First-principles data

Zr(NMe2)4 adsorbed on TiN(111), with a full layer of O in the places of the next N, 0.68 intact molecules per nm² by vdW-DF2 (remark: partly dissociated, with a bond stretched by over 18%; an idealized termination; at best metastable, as a reacted form is lower in r2SCAN+rVV10; a bond of the surface opens) => shortest N_ads–Ti_surf bond distance 2.01 Å